crystal & symmetry & case & theory & remark & result \\
\hline
Zr2WGe2 & P4/mbm & (100) surface, 6.8 Å film & WC & doubtful: it includes the strain energy of another functional's geometry & surface energy 2.48 J/m² \\
MgZn2Se3 & I-4m2 & - & DFT (r2SCAN) & - & volume 23.9 Å³ per atom \\
BaLaSiGe & Cmc21 & - & r2SCAN-L & - & density of states within about 0.4 eV of the Fermi level 0.680 states/eV per atom \\
(100) Pt$_5$Sn surface & C2/m & 12.5 Å thick & hybrid DFT (HSE06) & - & density of states within about 0.2 eV of the Fermi level 0.589 states/eV per atom \\
Mn$_4$NiPd$_5$Cu$_2$ & I4/mmm & - & DFT (r2SCAN) & doubtful: the cell and its end members may not have kept one structure & energy of mixing from Mn2Pd3Cu and Mn2Ni3Cu in the P4/mmm structure 17.58 meV/atom \\
(100) BaAu$_4$As$_2$ surface & C2/m & 12.0 Å thick & hybrid DFT (HSE06) & doubtful: it includes the strain energy of another functional's geometry & surface energy 0.50 J/m² \\
(110) Sc$_3$PdO surface & Cmcm & 9.5 Å thick & DFT (r2SCAN) & - & mean distance to the nearest neighbour 2.285 Å; distance between the film's outermost nuclei 8.393 Å; shortest distance between two atoms 2.112 Å \\
Ti$_3$NbCo$_2$ & P4/mmm & - & DFT (r2SCAN) & - & lattice constant a 2.999 Å; lattice constant c 9.605 Å; density 6.812 g/cm³; mean distance to the nearest neighbour 2.612 Å; mean distance from Nb to its 8 nearest neighbours 2.851 Å \\
NaIO$_3$ (sodium iodate) & Pnma & - & HSEsol & - & computed smallest direct gap 5.450 eV \\
(100) Pb$_2$CdSSe$_2$ surface & I4mm & 8.4 Å thick & DFT (PBEsol) & - & ionization potential 4.80 eV \\
Ti2BN & Cmcm & (001) surface, 9.0 Å film & HISS & - & work function 3.35 eV \\
trigonal S$_{2}$Se$_{2}$VW & P3m1, No. 156 & neutral S monovacancy (site 3 of 4), 36-atom cell, from the pure elements & rVV10 & - & defect formation energy 1.72 eV \\
ScNb2Al & P4/mmm & Zr substituting for Sc, 1 in 8 & hybrid DFT (HSE06) & - & substitution energy -0.12 eV \\
InGaAsSb & P222$_1$ & bismuth dopant on an antimony site (Bi$_{Sb}$), 1/8 substitution & HISS & - & computed widest gap near the Fermi level 0.295 eV; computed gap between filled and empty levels 0.295 eV \\
RuPt4NiGe4 & Amm2 & neutral Ge vacancy (next to 1 Ni and 6 Pt), 30-atom cell, from the pure elements & SevenNet-0 (machine-learned potential) & - & defect formation energy 1.63 eV \\
Ge$_2$SbS$_3$ & P$\bar{1}$ & neutral sulfur vacancy defect (Vac$_{S}$) (next to 1 Ge and 2 Sb), 36-site supercell, all Δμ = 0 relative to the elemental phases & r2SCAN+rVV10 & - & defect formation energy 1.59 eV \\